CaPtGe (P213) | DFT-r2SCAN | near-Fermi-level density of states (DOS, window half-width ≈ 0.4 eV): 0.275 states/eV per atom | Voigt–Reuss–Hill shear modulus: 13.14 GPa | isotropic Young's modulus in the Voigt–Reuss–Hill (VRH) scheme: 37.42 GPa | elastic stiffness constant C11: 88.34 GPa | elastic stiffness constant C12: 79.60 GPa | elastic stiffness constant C44: 26.29 GPa
Hf6Ir5Rh (P-1), neutral Hf interstitial, 24-atom cell | DFT-r2SCAN | near-Fermi-level density of states (DOS, window half-width ≈ 0.4 eV): 0.478 states/eV per atom
A15 Ti3Pt, vanadium at the Pt position, 1-in-8 replacement | DFT-PBEsol | near-Fermi-level density of states (DOS, window half-width ≈ 0.4 eV): 1.288 states/eV per atom
Ca2Pt4GaSn3 (P-4m2), neutral Ca interstitial, 30-atom cell | DFT-r2SCAN | near-Fermi-level density of states (DOS, window half-width ≈ 0.4 eV): 0.387 states/eV per atom